Pca2_1 Hf0.5Zr0.5O2(001) ferroelectric capacitor with Si-terminated CoSi2(001) electrodes under short-circuit boundary conditions, ordered-alloy film of 10 cation layers, fluorite-structure CoSi2 strained to the film lattice, monodomain with sharp interfaces, polarization relative to the cubic fluorite phase / LDA on r²SCAN+rVV10 geometries (remark: the same calculation in r2SCAN+rVV10 missed its lab check; the electrode is strained by up to 5.1%; includes any change in the interface's bonding) / n-type Schottky barrier for P away from the electrode relative to P toward it -0.04 eV
zero-bias MIM junction of FE Hf0.5Zr0.5O2(001) (Pca2_1) with W(111) on both sides, thickness 8 cation planes, chemically ordered alloy, bcc-W strained in plane to the ferroelectric, atomically sharp interfaces, monodomain, polarization with respect to the cubic fluorite phase / TASK on r²SCAN+rVV10 geometries (remark: the same calculation in r2SCAN+rVV10 missed its lab check; the electrode is strained by up to 6.7%; includes any change in the interface's bonding) / n-type Schottky barrier for P away from the electrode relative to P toward it -1.01 eV
shorted metal-ferroelectric-metal structure of Pca2_1 Hf0.5Zr0.5O2(001) with Ti-terminated TiN(111) as top and bottom electrodes, 8 cation planes thick, ordered alloy, rock-salt TiN strained to fit the film, abrupt single-domain model, polarization counted from cubic fluorite, with Ta in place of the metal of the electrode's first plane at its top interface, at the bottom electrode / LDA on r²SCAN+rVV10 geometries (remark: the same calculation in r2SCAN+rVV10 missed its lab check; includes any change in the interface's bonding) / n-type Schottky barrier for P away from the electrode relative to P toward it 0.44 eV